Computed values

formula & symmetry & case & functional & remark & γ$_{surf}$ [J m-2] \\
\hline
Zn$_{2}$AlNO$_{2}$(100) slab & No. 36 & 4.7 Å slab & PBEsol+D3(BJ) & doubtful: it includes the strain energy of another functional's geometry & 1.44 \\